Simulation summary

MgHf$_2$C (11$\bar{2}$0) surface in No. 160, 9.8 Å thick layer
functional: GGA-PBEsol
work function φ: 3.3 eV

RbKCaH$_4$ (100) surface in No. 107, 11.0 Å thick layer
functional: TPSS
VBM depth below vacuum: 4.1 eV

CuSnBiTe$_3$ (100) surface in No. 11, 9.0 Å thick layer
functional: vdW-DF2
remark: doubtful: it includes the strain energy of another functional's geometry
specific surface energy: 0.3 J m-2

NiPdTl$_{12}$ in No. 139
functional: DFT-LDA
electronic density of states near the Fermi level (within about 0.4 eV): 0.514 states/eV per atom

Au$_3$In$_2$Sn (010) surface in No. 11, 3.8 Å thick layer
functional: r²SCAN
remark: doubtful
electronic density of states near the Fermi level (within about 0.2 eV): 0.458 states/eV per atom

trigonal ReW3S7Se in P3m1, S-site Te (site 7 of 7), 1 in 21
functional: HSE06+D3(BJ)
substitutional energy: 1.6 eV

In$_6$GaTe$_4$Se$_3$ in No. 8, neutral Se-on-Te antisite defect (site 2 of 4), 42-atom simulation cell
functional: HSE12s
electronic density of states near the Fermi level (within about 0.4 eV): 0.330 states/eV per atom

CaLa$_{27}$Zr$_4$ in No. 221
functional: r²SCAN
electronic density of states near the Fermi level (within about 0.4 eV): 1.463 states/eV per atom

YNp$_3$H$_8$ in No. 221
functional: MACE-MPA-0 (machine-learned potential)
heat of formation: -0.3 eV/atom

Ba2CuZn7 in P-4m2, Ga substituting for Zn (site 2 of 5), 7.14% Ga
functional: GGA-PBEsol
electronic density of states near the Fermi level (within about 0.4 eV): 0.570 states/eV per atom

MgPb3S4 in R-3m, (11-20) surface, 8.1 Å film
functional: PET-MAD-S 1.6 (machine-learned potential)
specific surface energy: 0.3 J m-2

HfSeH$_2$ in No. 166
functional: r2SCAN+rVV10
remark: doubtful: it includes the strain energy of another functional's geometry
heat of formation: -0.9 eV/atom

Na$_2$MgZrSe$_4$ in No. 10, neutral Mg vacancy, 32-atom simulation cell
functional: r²SCAN
calculated largest gap near E$_F$: 1.050 eV
calculated gap between the highest occupied and lowest unoccupied levels: 0.000 eV

Au$_3$Ag in No. 194, neutral Ag vacancy, 24-atom simulation cell
functional: SCAN
remark: doubtful
electronic density of states near the Fermi level (within about 0.4 eV): 0.244 states/eV per atom

Sr3Ca4Zn in P4/mmm
functional: r²SCAN
volume: 43 Å³/atom

BaYAgTe$_3$ in No. 63, Bi substitutional on Te (3-fold site), substituted fraction x = 1/18
functional: PET-MAD-S 1.6 (machine-learned potential)
substitutional energy: 2.1 eV

Ag2HfCl6, sheet
functional: HSE
calculated largest gap near E$_F$: 4.101 eV
calculated gap between the highest occupied and lowest unoccupied levels: 4.101 eV

Ag$_2$Ga$_2$SeTe$_3$ in No. 5
functional: r²SCAN
volume: 29 Å³/atom

NbCrTe$_5$ (100) surface in No. 11, 8.8 Å thick layer
functional: HISS
work function φ: 5.1 eV

Ir$_2$Rh (001) surface in No. 71, 8.1 Å thick layer
functional: HSE
work function φ: 4.6 eV

InAl$_2$P$_3$ in No. 156, Zn substitutional on Al (site 4 of 4), substituted fraction x = 1/16
functional: WC
remark: doubtful: it includes the strain energy of another functional's geometry
substitutional energy: 1.3 eV

Hf$_2$TaSe$_4$Te$_2$ in No. 156, neutral Se vacancy (site 3 of 4), 36-atom supercell, elemental reference states
functional: PET-OMAD-S (machine-learned potential)
remark: doubtful: it includes the strain energy of another functional's geometry
E$_{form}$: 3.6 eV

In$_6$AlP$_7$ in No. 160, Pb substitutional on In (site 2 of 6), substituted fraction x = 1/18
functional: r2SCAN+rVV10
remark: doubtful
net μ$_{spin}$ per cell: 0.248 μ_B
largest local magnetic moment (spin contribution): 0.037 μ_B

W10GeSi5 in C2, Al substituting for Si (next to 2 Ge and 8 W), 1 in 10
functional: HSE
electronic density of states near the Fermi level (within about 0.4 eV): 0.408 states/eV per atom

BaMg$_4$Ge$_3$ in No. 123, neutral Ba self-interstitial, 32-atom simulation cell
functional: BEEF-vdW
electronic density of states near the Fermi level (within about 0.4 eV): 0.208 states/eV per atom

GeBiGaTe$_4$ in No. 160, ultrathin sheet, layer count 2
functional: rev-vdW-DF2
average nearest-neighbor distance ⟨d$_{NN}$⟩: 2.933 Å
out-of-plane distance between the outermost atoms: 24.11 Å
average layer-to-layer distance: 13.48 Å

YNi$_2$Sb$_2$, (100)-oriented film, ~9 Å thick, indexed on the ordered crystal's axes, outermost Ni replaced by Fe
functional: r²SCAN
calculated energy gap: 0.0 eV

MnFe2CoNi2 in P4/mmm, (110) surface, 3.4 Å film
functional: GGA-PBEsol
work function φ: 4.7 eV

Y3Cu7Zn2 in C2/m, Ta substituting for Y (16-fold site), 1 in 9
functional: vdW-DF3-opt1
remark: doubtful: it includes the strain energy of another functional's geometry
substitutional energy: 1.8 eV

In$_5$NAs$_4$ in No. 82, neutral In vacancy (next to 1 N), 30-atom supercell, elemental reference states
functional: r2SCAN+D3(BJ)-ATM
E$_{form}$: 4.0 eV

BSe in No. 42, ultrathin sheet, layer number N = 1
functional: HISS
calculated energy gap: 3.9 eV

Zr$_2$CoGa$_3$ (10$\bar{1}$0) surface in No. 194, 13.5 Å thick layer
functional: vdW-DF-cx
work function φ: 3.3 eV